Simulation summary

- YAt<sub>3</sub> in Cmcm: rVV10 E<sub>form</sub> -1.33 eV atom⁻¹
- SnHgAg<sub>2</sub>Se<sub>2</sub>Te<sub>2</sub> in Fmm2: LAK (remark: doubtful: it includes the strain energy of another functional's geometry) E<sub>form</sub> -0.20 eV atom⁻¹
- Ti<sub>2</sub>BiNaO<sub>6</sub> in Imm2: hybrid DFT (HSE06) E<sub>form</sub> -2.49 eV atom⁻¹
- Ge<sub>3</sub>Se<sub>2</sub>Te in C2/c: PET-MAD-S 1.6 (machine-learned potential) E<sub>form</sub> -0.08 eV atom⁻¹
- Al4Ga2SbAs5 in R3: DFT (r2SCAN) E<sub>form</sub> -0.49 eV atom⁻¹
- Ag<sub>2</sub>IrY<sub>3</sub> in P-3m1: LAK E<sub>form</sub> -0.50 eV atom⁻¹
- InCd<sub>2</sub>LiTe<sub>2</sub>Se<sub>2</sub> in Fmm2: PET-MAD-S 1.6+D3(BJ) (machine-learned potential) E<sub>form</sub> -0.77 eV atom⁻¹
- CuV<sub>3</sub>Ta<sub>2</sub> in R-3m: DFT (r2SCAN) E<sub>form</sub> -0.02 eV atom⁻¹
- Sn<sub>3</sub>TiS<sub>6</sub>Se<sub>2</sub> in C2/m: rev-vdW-DF2 E<sub>form</sub> -0.60 eV atom⁻¹
- Ba2RuRhSi2 in P-4m2: DFT (r2SCAN) (remark: doubtful: it relaxed to a cell whose proportions differ from the given one's by over 8%) E<sub>form</sub> -0.74 eV atom⁻¹
- CuNiAgTa in I-4m2: r2SCAN-L E<sub>form</sub> 0.25 eV atom⁻¹
- AlGaInYP<sub>4</sub> in Pm: DFT (PBEsol) E<sub>form</sub> -0.48 eV atom⁻¹
- CdLiCsO<sub>2</sub> in P3m1: DFT (PBEsol) E<sub>form</sub> -1.28 eV atom⁻¹
- Pb<sub>2</sub>La<sub>4</sub>Ca<sub>2</sub>ON in I4/mmm: TPSS (remark: doubtful: it includes the strain energy of another functional's geometry) E<sub>form</sub> -1.21 eV atom⁻¹
- KClF2 in P63/mmc: DFT (LDA) E<sub>form</sub> -2.15 eV atom⁻¹
- Cu<sub>3</sub>K<sub>2</sub>RbAsP in R3m: DFT (LDA) E<sub>form</sub> -0.32 eV atom⁻¹